How well do first-principles methods describe TbCo4B4 (P42/nmc)?

Lattice constant a. Calculations give 5.008 Å with DFT-PBE. In the lab it is 5.038 Å (298 K).

Lattice constant c. Calculations give 6.985 Å with DFT-PBE. Experiment gives 7.03 Å (298 K).